{"formula": "K₂Ca₂SbBi", "sg": "#99", "xc": "DFT (r2SCAN)", "conduction-band effective mass [m0]": 0.23}
{"formula": "NaHg2GaO4", "sg": "I-42m", "xc": "DFT (r2SCAN)", "conduction-band effective mass [m0]": 0.11}
{"formula": "ordered Cd₀.₅Hg₀.₅VO₃", "sg": "#1", "xc": "DFT-PBEsol", "volume [Å³ per atom]": 18.1}
{"formula": "ordered Hf₀.₅Zr₀.₅SiO₄", "sg": "#111", "xc": "DFT (r2SCAN)", "ΔHf [eV atom⁻¹]": -2.86}